Calculated properties

* diamond cubic Si [Fd-3m], Pt on Si's site next to interstitial C, charge +1, spin 1/2, about Cs symmetry, nucleus: C with 3 Si at 1.81 to 1.84 Å, part of the defect and with the most spin: r2SCAN on HSE06 geometries Voronoi spin population of the atom 0.552 electrons